r2SCAN+rVV10 run on a shorted capacitor of monoclinic (P21/c) Hf0.5Zr0.5O2 (001) between O-ended IrO2(100) electrodes, 8 cation planes thick, ordered alloy, clamped to the polar phase's lattice, twofold axis a along the polar phase's long axis, rutile IrO2 strained to fit the film, abrupt single-domain model, at the wider of its two interfaces (remark: not checked against measurements; the film reconstructed here) finished: areal density of contacts from the film's Zr to the electrode's Ir = 6.3 per nm², shortest length of contacts from the film's Zr to the electrode's Ir = 2.94 Å, mean length of contacts from the film's Zr to the electrode's Ir = 3.35 Å